Calculated properties

Compound, Space group, Functional, Result
TaFePtPd, "I-4m2, tetragonal", DFT-PBEsol, C12 216.9 GPa; C13 196.6 GPa; C33 315.7 GPa; C44 135.4 GPa; largest local magnetic moment (spin contribution) 2.041 Bohr magnetons; isotropic Poisson ratio (VRH) 0.322
VAu3, Pm-3m, optB88-vdW, C12 130.0 GPa; C44 35.05 GPa; largest local magnetic moment (spin contribution) 2.549 Bohr magnetons; isotropic Poisson ratio (VRH) 0.427; longitudinal sound velocity v_l (polycrystalline) 3.281 km/s; shear sound speed (polycrystalline) 1.170 km/s
Ni2AuAg, "Fm-3m, cubic", DFT-PBEsol, C12 173.8 GPa; C44 109.0 GPa; largest local magnetic moment (spin contribution) 0.230 Bohr magnetons; isotropic Poisson ratio (VRH) 0.394
Co2FeGa, "P4/mmm, tetragonal", DFT-PBEsol, C12 95.13 GPa; C13 182.7 GPa; C33 255.2 GPa; C44 149.6 GPa; largest local magnetic moment (spin contribution) 2.767 Bohr magnetons; isotropic Poisson ratio (VRH) 0.312
Ti2CoPb, "F-43m, cubic", DFT-PBEsol, C12 117.7 GPa; C44 48.88 GPa; largest local magnetic moment (spin contribution) 1.464 Bohr magnetons; isotropic Poisson ratio (VRH) 0.372; longitudinal sound velocity v_l (polycrystalline) 4.449 km/s; shear sound speed (polycrystalline) 2.011 km/s
EuNi3, "R-3m, rhombohedral", DFT (r2SCAN), C12 57.71 GPa; C13 29.28 GPa; C33 129.4 GPa; C44 14.80 GPa; largest local magnetic moment (spin contribution) 6.745 Bohr magnetons; isotropic Poisson ratio (VRH) 0.302
MnRuPtAl, "F-43m, cubic", DFT-PBEsol, C12 179.0 GPa; C44 137.4 GPa; largest local magnetic moment (spin contribution) 3.397 Bohr magnetons; isotropic Poisson ratio (VRH) 0.301; longitudinal sound velocity v_l (polycrystalline) 5.559 km/s; shear sound speed (polycrystalline) 2.964 km/s
L12 Ni3Pd, -, DFT-PBEsol, C12 175.9 GPa; C44 128.9 GPa; largest local magnetic moment (spin contribution) 0.710 Bohr magnetons; isotropic Poisson ratio (VRH) 0.307; longitudinal sound velocity v_l (polycrystalline) 5.820 km/s; shear sound speed (polycrystalline) 3.068 km/s